DFT results

## polar orthorhombic (Pca21) Hf0.5Zr0.5O2 with Sr on 3.12% of the cation sites, compensating vacancies on 1.56% of the O sites and uncompensated vacancies on 1.56% of the O sites, stress-free, one quasi-random Zr16Hf15SrO62 cell, uniform polarization reversal with oxygen crossing the cation planes, through Pbcm
DFT-r2SCAN results
remark: not checked against measurements
ferroelectric switching energy barrier: 155.3 meV per formula unit
energy offset of the reversed-polarization state from the starting state, without dopant migration: 7.2 meV per formula unit
spontaneous polarisation along c, taken as half the switched charge: 67.1 μC cm⁻²

## wurtzite GaN alloyed with Be and Zr at 16.7% and 16.7% of the cation sites, respectively, stress-free, single Ga₃₂Be₈Zr₈N₄₈ special quasirandom structure, collective polarization reversal through the hexagonal-BN-like intermediate
DFT-PBEsol results
remark: not checked against measurements
ferroelectric switching energy barrier: 273.7 meV per formula unit
energy offset of the reversed-polarization state from the starting state, without dopant migration: -0.4 meV per formula unit
spontaneous polarisation along c, taken as half the switched charge: 123.0 μC cm⁻²

## polar Pca2₁ phase of ZrO₂ with 6.25 cat.% La and compensating vacancies on 1.56% of O sites, (001) film, biaxial strain ε = 0%, one Zr₃₀La₂O₆₃ quasirandom cell, lowest-lying unconstrained +P to −P path found, 32 f.u.
DFT-r2SCAN results
remark: not checked against measurements
ferroelectric switching energy barrier: 24.9 meV per formula unit

## polar Pca2₁ phase of HfO₂ with 6.25 cat.% Lu and compensating vacancies on 1.56% of O sites, (001) thin film, in-plane biaxial strain 0%, one Hf₃₀Lu₂O₆₃ quasirandom supercell, homogeneous ferroelectric switching along the polar/spacer layer-exchange path
r²SCAN+rVV10 results
remark: not checked against measurements
ferroelectric switching energy barrier: 67.5 meV per formula unit
energy offset of the reversed-polarization state from the starting state, without dopant migration: 13.7 meV per formula unit
spontaneous polarisation along c, taken as half the switched charge: 50.1 μC cm⁻²

## wurtzite AlN alloyed with Mg and Si at 8.33% and 8.33% of the cation sites, respectively, (0001) film, biaxial strain ε = -2%, one Al₄₀Mg₄Si₄N₄₈ quasirandom cell, lowest-lying unconstrained +P to −P path found, 48 f.u.
DFT-PBEsol results
remark: not checked against measurements
ferroelectric switching energy barrier: 88.3 meV per formula unit

## wurtzite GaN alloyed with Ca and Zr at 16.7% and 16.7% of the cation sites, respectively, (0001)-oriented film at -2% epitaxial strain, biaxial, one Ga₃₂Ca₈Zr₈N₄₈ special quasirandom structure, uniform switching through the hexagonal layered (h-BN-type) phase
HSE06 on r²SCAN+rVV10 geometries results
remark: not checked against measurements
ferroelectric switching energy barrier: 405.0 meV per formula unit

## Sr,Ta-codoped polar orthorhombic HfO₂ (Pca2₁) with 3.12% Sr and 6.25% Ta on the cation sites, 0 GPa, one Hf₂₉Ta₂SrO₆₄ quasirandom supercell, spatially uniform +P to −P switching, tetragonal pathway
DFT-r2SCAN results
remark: not checked against measurements
ferroelectric switching energy barrier: 69.2 meV per formula unit
energy offset of the reversed-polarization state from the starting state, without dopant migration: -5.9 meV per formula unit
spontaneous polarisation along c, taken as half the switched charge: 51.7 μC cm⁻²

## wurtzite Al₀.₇₅Sc₀.₂₅N doped with Si (6.25% of cation sites), charge-compensated by cation vacancies (2.08% of cation sites), (0001)-oriented film at 0% epitaxial strain, biaxial, one Al₃₂Sc₁₂Si₃N₄₈ special quasirandom structure, uniform switching through the hexagonal layered (h-BN-type) phase
DFT-PBEsol results
remark: not checked against measurements
ferroelectric switching energy barrier: 244.7 meV per formula unit
energy offset of the reversed-polarization state from the starting state, without dopant migration: -1.3 meV per formula unit
spontaneous polarisation along c, taken as half the switched charge: 115.4 μC cm⁻²

## Ce-doped polar orthorhombic ZrO₂ (Pca2₁) with Ce on 12.5% of cation sites, (111)-oriented film at -2% epitaxial strain, biaxial, one Zr₂₈Ce₄O₆₄ special quasirandom structure, uniform switching through the Pbcm phase, oxygen ions passing through the cation planes
HSE06 on r²SCAN+rVV10 geometries results
remark: not checked against measurements
ferroelectric switching energy barrier: 151.8 meV per formula unit

## polar Pca2₁ phase of ZrO₂ with 6.25 cat.% Ga and compensating vacancies on 1.56% of O sites, (001) film, biaxial strain ε = +2%, one Zr₃₀Ga₂O₆₃ quasirandom cell, lowest-lying unconstrained +P to −P path found, 32 f.u.
r²SCAN+rVV10 results
remark: not checked against measurements
ferroelectric switching energy barrier: 48.3 meV per formula unit

## polar orthorhombic (Pca21) HfO2 with Gd on 12.5% of the cation sites, Si on 6.25% of the cation sites and compensating vacancies on 3.12% of the O sites, stress-free, one quasi-random Hf26Gd4Si2O62 cell, uniform polarization reversal with oxygen crossing the cation planes, through Pbcm
r²SCAN+rVV10 results
remark: not checked against measurements; the polar phase is strongly distorted
ferroelectric switching energy barrier: 191.6 meV per formula unit
energy offset of the reversed-polarization state from the starting state, without dopant migration: 32.5 meV per formula unit
spontaneous polarisation along c, taken as half the switched charge: 75.7 μC cm⁻²

## wurtzite-structure ZnS with 25% of its cation sites occupied by Cd, stress-free, one Zn₃₆Cd₁₂S₄₈ SQS, most favourable unconstrained ferroelectric reversal path identified in a cell of 48 f.u.
DFT (LDA) results
remark: not checked against measurements
ferroelectric switching energy barrier: 83.6 meV per formula unit